Computed values

r2SCAN+rVV10 with HSE06 band edges gives the Inᵢ defect in ordered In₀.₇₅Al₀.₂₅Sb in I-42m, No. 121 (remark: further charges may be stable) a (+1/0) CTL above the VBM of 0.83 eV and a (+1/0) CTL below the CBM of 0.00 eV. r2SCAN+rVV10 with HSE06 band edges predicts that the Te_Sb defect in SrLaSbTe in R3m, No. 160 has a (+1/0) CTL above the VBM of 0.90 eV and a (+1/0) CTL below the CBM of 0.01 eV. r2SCAN+rVV10 with HSE06 band edges gives F on O's site in PrOBr in P4/nmm (remark: further charges may be stable; 4f levels left out) a (+1/0) CTL above the VBM of 5.32 eV and a (+1/0) CTL below the CBM of 0.21 eV. r2SCAN with HSE06 band edges gives the Li_Mg defect in ordered Mg₀.₂₅Zn₀.₇₅O in Cm, No. 8 (remark: further charges may be stable) a (0/-1) CTL above the VBM of 0.69 eV and a (0/-1) CTL below the CBM of 2.39 eV. HSE gives the V_Ga defect in ZnGa₂SiAs₄ in I-42m, No. 121 (remark: further charges may be stable) a (-1/-2) CTL above the VBM of 0.58 eV, a (-1/-2) CTL below the CBM of 1.10 eV, a (-2/-3) CTL above the VBM of 1.01 eV and a (-2/-3) CTL below the CBM of 0.67 eV. r2SCAN+rVV10 with HSE06 band edges gives the N_Se defect in CsTmZnSe₃ in Cmcm, No. 63 (Wyck. 4c, x/a = 0, y/b = 0.95, z/c = 0.25) (remark: further charges may be stable; 4f levels left out) a (0/-1) CTL above the VBM of 0.43 eV and a (0/-1) CTL below the CBM of 2.64 eV. r²SCAN predicts that Si_Hf-Oᵢ in ordered Hf₀.₅Zr₀.₅O₂ in Pc, No. 7 (ordered mixed crystal) (remark: some electrons of Si_Hf–O_i(-4) may be the host's own; Si_Hf–O_i(-4) may not be converged) has a (-2/-4) CTL above the VBM of 4.56 eV. r2SCAN+rVV10 with HSE06 band edges predicts that the N_S defect in α-NaFeO2-type KBiS₂ (remark: further charges may be stable) has a (+3/-1) CTL above the VBM of 0.74 eV and a (+3/-1) CTL below the CBM of 1.40 eV.